ZrC (space group Fm3̄m, no. 225), B diffusing interstitially, p(B₂H₆) = p(H₂) = 1 bar, assuming a dilute solution and no compound formation | RPBE + harmonic transition-state theory on rescaled r²SCAN geometries and vibrations (remark: not checked against measurements) | log10 of the permeability in atoms/(m s) (100 °C): -10.6 | log10 of the permeability in atoms/(m s) (400 °C): 6.4 | log10 of the permeability in atoms/(m s) (800 °C): 14.4
NiSi (space group Pnma), I migration by the interstitial mechanism, at rest I takes a site of Si and pushes that atom out, in the fastest direction, along [010], under 1 bar each of HI and H2, as if the solution stayed dilute and no compound formed | RPBE + harmonic transition-state theory on rescaled r²SCAN geometries and vibrations (remark: not checked against measurements; the lowest interstitial has a host atom off its site, which may take a high barrier to reach; the small cell strains the interstitial, raising its energy; the small cell strains the saddle, raising its energy; one saddle of the network is mostly a move of host atoms, with an assumed prefactor) | log10 of the permeability in atoms/(m s) (100 °C): -97.9 | log10 of the permeability in atoms/(m s) (400 °C): -46.8 | log10 of the permeability in atoms/(m s) (800 °C): -23.1
Ti2AlN (space group P63/mmc), B migration by the interstitial mechanism, in the fastest direction, within the (001) plane, under 1 bar each of B2H6 and H2, as if the solution stayed dilute and no compound formed | r²SCAN+rVV10 + harmonic transition-state theory on rescaled r²SCAN geometries and vibrations (remark: not checked against measurements; beyond the dilute limit, so only a formal value) | log10 of the permeability in atoms/(m s) (400 °C): 13.9 | log10 of the permeability in atoms/(m s) (800 °C): 19.0
RhAl (space group Pm3̄m, no. 221), I diffusing interstitially, p(HI) = p(H₂) = 1 bar, assuming a dilute solution and no compound formation | RPBE + harmonic transition-state theory on rescaled r²SCAN geometries and vibrations (remark: not checked against measurements; the small cell strains the interstitial, raising its energy; the small cell strains the saddle, raising its energy) | log10 of the permeability in atoms/(m s) (100 °C): -147.8 | log10 of the permeability in atoms/(m s) (400 °C): -74.5 | log10 of the permeability in atoms/(m s) (800 °C): -40.4
V₂AlC (space group P6₃/mmc, no. 194), B diffusing interstitially, fastest diffusion direction, in the (001) plane, p(B₂H₆) = p(H₂) = 1 bar, assuming a dilute solution and no compound formation | RPBE + harmonic transition-state theory on rescaled r²SCAN geometries and vibrations (remark: not checked against measurements) | log10 of the permeability in atoms/(m s) (100 °C): -5.3 | log10 of the permeability in atoms/(m s) (400 °C): 9.2 | log10 of the permeability in atoms/(m s) (800 °C): 16.1
TiC (space group Fm-3m), He migration by the interstitial mechanism, at rest He takes a site of C and pushes that atom out, under 1 bar of He, as if the solution stayed dilute and no compound formed | RPBE + harmonic transition-state theory on rescaled r²SCAN geometries and vibrations (remark: not checked against measurements; reaching this path from the most stable site may cost more) | log10 of the permeability in atoms/(m s) (100 °C): -66.3 | log10 of the permeability in atoms/(m s) (400 °C): -29.6 | log10 of the permeability in atoms/(m s) (800 °C): -12.5
MoP (space group P6̄m2, no. 187), N diffusing interstitially, (001) in-plane, fastest direction overall, N₂ gas at 1 bar, extrapolated from infinite dilution assuming no compound forms | PBEsol + harmonic transition-state theory on rescaled r²SCAN geometries and vibrations (remark: not checked against measurements) | log10 of the permeability in atoms/(m s) (100 °C): -43.6 | log10 of the permeability in atoms/(m s) (400 °C): -16.1 | log10 of the permeability in atoms/(m s) (800 °C): -3.3
MoN (space group Pnma, no. 62), O diffusing interstitially, in its stable configuration O displaces N and occupies its site, along [010], where diffusion is fastest, H₂O and H₂ partial pressures of 1 bar each, dilute limit assumed, compound formation neglected | r²SCAN + harmonic transition-state theory (remark: not checked against measurements; the defect's cell may have distorted, which slightly raises its energy; the lowest interstitial has a host atom off its site, which may take a high barrier to reach; in the undisturbed crystal it would dissolve less, bind to vacancies much more strongly and perhaps move faster; the small cell strains the saddle, raising its energy; one saddle of the network is mostly a move of host atoms, with an assumed prefactor; one hop wasn't confirmed by a DFT saddle, so a barrier may be higher; a lower path may have been missed; reaching this path from the most stable site may cost more) | log10 of the permeability in atoms/(m s) (100 °C): -57.5 | log10 of the permeability in atoms/(m s) (400 °C): -23.0 | log10 of the permeability in atoms/(m s) (800 °C): -6.8
TiSi₂ (space group Fddd, no. 70), I diffusing interstitially, stable configuration: substitutional I plus the Si it ejects, parallel to [001], the direction of highest diffusivity, shortest cell edge a, longest c, in 1 bar HI and an equal pressure of H₂, treated as a dilute solid solution with no compound phases forming | RPBE + harmonic transition-state theory on rescaled r²SCAN geometries and vibrations (remark: not checked against measurements; the small cell strains the interstitial, raising its energy; the small cell strains the saddle, raising its energy; one saddle of the network is mostly a move of host atoms, with an assumed prefactor; one hop wasn't confirmed by a DFT saddle, so a barrier may be higher) | log10 of the permeability in atoms/(m s) (100 °C): -89.3 | log10 of the permeability in atoms/(m s) (400 °C): -42.0 | log10 of the permeability in atoms/(m s) (800 °C): -20.0
Ti2AlC (space group P63/mmc), Ar migration by the interstitial mechanism, on the way Ar takes a site of Al and pushes that atom out, in the fastest direction, within the (001) plane, under 1 bar of Ar, as if the solution stayed dilute and no compound formed | r²SCAN+rVV10 + harmonic transition-state theory on rescaled r²SCAN geometries and vibrations (remark: not checked against measurements; one hop wasn't confirmed by a DFT saddle, so a barrier may be higher; a lower path may have been missed) | log10 of the permeability in atoms/(m s) (100 °C): -70.2 | log10 of the permeability in atoms/(m s) (400 °C): -32.0 | log10 of the permeability in atoms/(m s) (800 °C): -14.3
WC (space group P6̄m2, no. 187), S diffusing interstitially, resting configuration: S substituting for C, displaced C atom pushed off its site, maximum-diffusivity direction within the (001) plane, P_S₂ = 1 bar, dilute solution assumed, no compound formed | PBEsol + harmonic transition-state theory on rescaled r²SCAN geometries and vibrations (remark: not checked against measurements; the small cell strains the saddle, raising its energy; a lower path may have been missed) | log10 of the permeability in atoms/(m s) (100 °C): -102.3 | log10 of the permeability in atoms/(m s) (400 °C): -48.9 | log10 of the permeability in atoms/(m s) (800 °C): -24.2
Au (space group Fm3̄m, no. 225), F diffusing interstitially, exposed to F₂ at 1 bar, extrapolated from infinite dilution, ignoring compound formation | r²SCAN + harmonic transition-state theory (remark: not checked against measurements) | log10 of the permeability in atoms/(m s) (400 °C): 17.0 | log10 of the permeability in atoms/(m s) (800 °C): 17.6
HfN (space group Fm-3m), Br migration by the interstitial mechanism, at rest Br takes a site of N and pushes that atom out, under 1 bar of Br2, as if the solution stayed dilute and no compound formed | RPBE + harmonic transition-state theory on rescaled r²SCAN geometries and vibrations (remark: not checked against measurements; the small cell strains the interstitial, raising its energy; the small cell strains the saddle, raising its energy) | log10 of the permeability in atoms/(m s) (100 °C): -149.1 | log10 of the permeability in atoms/(m s) (400 °C): -75.1 | log10 of the permeability in atoms/(m s) (800 °C): -40.7
VSi₂ (space group P6₂22, no. 180), B diffusing interstitially, parallel to [001], where diffusion is fastest, B₂H₆ and H₂ partial pressures of 1 bar each, dilute-solution approximation, ignoring compound formation | r²SCAN+rVV10 + harmonic transition-state theory on rescaled r²SCAN geometries and vibrations (remark: not checked against measurements; reaching this path from the most stable site may cost more) | log10 of the permeability in atoms/(m s) (100 °C): -21.0 | log10 of the permeability in atoms/(m s) (400 °C): 0.7
RuTi (space group Pm3̄m, no. 221), F diffusing interstitially, p(HF) = p(H₂) = 1 bar, assuming a dilute solution and no compound formation | r²SCAN + harmonic transition-state theory (remark: not checked against measurements) | log10 of the permeability in atoms/(m s) (100 °C): -37.0 | log10 of the permeability in atoms/(m s) (400 °C): -12.7 | log10 of the permeability in atoms/(m s) (800 °C): -1.4
Ni₂Al₃ (space group P3̄m1, no. 164), B diffusing interstitially, B on the Ni site with that Ni atom displaced, fastest direction, in the (001) plane, 1 bar each of B₂H₆ and H₂, dilute limit, no compound formation | r²SCAN + harmonic transition-state theory (remark: not checked against measurements; the lowest interstitial has a host atom off its site, which may take a high barrier to reach; in the undisturbed crystal it would dissolve less, bind to vacancies more strongly and perhaps move faster; reaching this path from the most stable site may cost more) | log10 of the permeability in atoms/(m s) (100 °C): -5.8 | log10 of the permeability in atoms/(m s) (400 °C): 9.3
Ni₃Al (space group Pm3̄m, no. 221), N diffusing interstitially, exposed to N₂ at 1 bar, extrapolated from infinite dilution, ignoring compound formation | PBEsol + harmonic transition-state theory on rescaled r²SCAN geometries and vibrations (remark: not checked against measurements; run without spin, though r2SCAN would give the crystal moments; beyond the dilute limit, so only a formal value) | log10 of the permeability in atoms/(m s) (100 °C): -6.5 | log10 of the permeability in atoms/(m s) (400 °C): 4.6
Nb2N (space group P-31m), F migration by the interstitial mechanism, in the fastest direction, within the (001) plane, under 1 bar of F2, as if the solution stayed dilute and no compound formed | r²SCAN + harmonic transition-state theory (remark: not checked against measurements; one hop wasn't confirmed by a DFT saddle, so a barrier may be higher; beyond the dilute limit, so only a formal value) | log10 of the permeability in atoms/(m s) (100 °C): 20.0 | log10 of the permeability in atoms/(m s) (400 °C): 18.9 | log10 of the permeability in atoms/(m s) (800 °C): 18.4